Calculated properties

With DFT-r2SCAN, we obtain for Cl5La3O10Te4 in P-1, No. 2 a mean La Bader volume of 19.0 Å³, a mean Te Bader volume of 19.2 Å³, a mean Cl Bader volume of 30.4 Å³ and a mean O Bader volume of 14.7 Å³. Calculations on O7P4S in P-1, No. 2 with r2SCAN+rVV10 yield a mean P Bader volume of 8.8 Å³, a mean O Bader volume of 15.8 Å³ and a mean S Bader volume of 34.5 Å³. Calculations on O6Se2Te in P2_1/c, No. 14 with DFT-r2SCAN yield a mean Te Bader volume of 14.0 Å³, a mean Se Bader volume of 17.1 Å³ and a mean O Bader volume of 16.6 Å³. Calculations on In2LaPd in Cmcm, No. 63 with DFT-r2SCAN yield a mean La Bader volume of 23.6 Å³, a mean Pd Bader volume of 23.5 Å³ and a mean In Bader volume of 24.2 Å³. Calculations on TiPd3Zn2 in P4/mmm with DFT-r2SCAN yield a mean Ti Bader volume of 10.6 Å³, a mean Pd Bader volume of 17.8 Å³ and a mean Zn Bader volume of 11.3 Å³. With DFT-r2SCAN, we obtain for BCaCuN in P4/nmm, No. 129 a mean Ca Bader volume of 11.8 Å³, a mean Cu Bader volume of 13.1 Å³, a mean B Bader volume of 7.4 Å³ and a mean N Bader volume of 16.5 Å³. With r2SCAN+rVV10, we obtain for I5K2P in I4mm, No. 107 a mean K Bader volume of 24.6 Å³, a mean P Bader volume of 19.5 Å³ and a mean I Bader volume of 49.6 Å³. Calculations on NiRh3 in Pmmm with DFT-r2SCAN yield a mean Ni Bader volume of 10.5 Å³ and a mean Rh Bader volume of 13.9 Å³. With DFT-r2SCAN, we obtain for Y2MgCu2 in Immm a mean Y Bader volume of 18.4 Å³, a mean Mg Bader volume of 10.8 Å³ and a mean Cu Bader volume of 29.7 Å³. Calculations on F5NaRu in C2/c, No. 15 with DFT-r2SCAN yield a mean Na Bader volume of 8.2 Å³, a mean Ru Bader volume of 10.9 Å³ and a mean F Bader volume of 16.2 Å³. With r2SCAN+rVV10, we obtain for C10H6B2N4F4 in C2/m, No. 12 a mean C Bader volume of 12.0 Å³, a mean H Bader volume of 5.6 Å³, a mean B Bader volume of 1.2 Å³, a mean N Bader volume of 10.7 Å³ and a mean F Bader volume of 16.1 Å³. With r2SCAN+U, we obtain for F4Fe3O2 in Pm, No. 6 a mean Fe Bader volume of 8.4 Å³, a mean O Bader volume of 13.5 Å³ and a mean F Bader volume of 12.6 Å³. With DFT-r2SCAN, we obtain for K3Gd(BO3)2 in Pnnm a mean K Bader volume of 19.5 Å³, a mean Gd Bader volume of 14.4 Å³, a mean B Bader volume of 1.8 Å³ and a mean O Bader volume of 17.2 Å³. With r2SCAN+rVV10, we obtain for C15H12CoN6O3 in P-1, No. 2 a mean Co Bader volume of 8.9 Å³, a mean C Bader volume of 9.9 Å³, a mean O Bader volume of 14.2 Å³, a mean N Bader volume of 19.8 Å³ and a mean H Bader volume of 5.8 Å³. Calculations on AlCuF6K in Pnma, No. 62 with r2SCAN+U yield a mean K Bader volume of 20.3 Å³, a mean Cu Bader volume of 8.7 Å³, a mean Al Bader volume of 3.0 Å³ and a mean F Bader volume of 13.6 Å³. With DFT-r2SCAN, we obtain for CuFe2Y6 in Immm, No. 71 a mean Y Bader volume of 22.2 Å³, a mean Fe Bader volume of 28.1 Å³ and a mean Cu Bader volume of 36.1 Å³. Calculations on As3CuTe4Y8 in R-3m, No. 166 with r2SCAN+rVV10 yield a mean Y Bader volume of 16.5 Å³, a mean Cu Bader volume of 31.7 Å³, a mean As Bader volume of 34.0 Å³ and a mean Te Bader volume of 39.9 Å³. Calculations on B2GaV5 in I4/mcm, No. 140 with DFT-r2SCAN yield a mean V Bader volume of 10.5 Å³, a mean Ga Bader volume of 17.4 Å³ and a mean B Bader volume of 10.7 Å³. With DFT-r2SCAN, we obtain for LaSc7 in Fm-3m a mean La Bader volume of 41.2 Å³ and a mean Sc Bader volume of 24.1 Å³. With DFT-r2SCAN, we obtain for LaO9Ta3 in Pnma, No. 62 a mean La Bader volume of 17.8 Å³, a mean Ta Bader volume of 8.9 Å³ and a mean O Bader volume of 12.7 Å³. With DFT-r2SCAN, we obtain for Sc3AsSe2 in C2/m a mean Sc Bader volume of 11.4 Å³, a mean As Bader volume of 29.7 Å³ and a mean Se Bader volume of 29.6 Å³. With DFT-r2SCAN, we obtain for Ag2BaO4Si in I-42m, No. 121 a mean Ag Bader volume of 18.3 Å³, a mean Ba Bader volume of 22.7 Å³, a mean Si Bader volume of 2.9 Å³ and a mean O Bader volume of 13.8 Å³. With DFT-r2SCAN, we obtain for Cu5Mg4Sc in P4/mmm, No. 123 a mean Sc Bader volume of 11.3 Å³, a mean Mg Bader volume of 5.9 Å³ and a mean Cu Bader volume of 24.2 Å³. With DFT-r2SCAN, we obtain for CaAg4Al8Si in P4mm a mean Ca Bader volume of 14.5 Å³, a mean Ag Bader volume of 32.4 Å³, a mean Al Bader volume of 11.0 Å³ and a mean Si Bader volume of 31.6 Å³.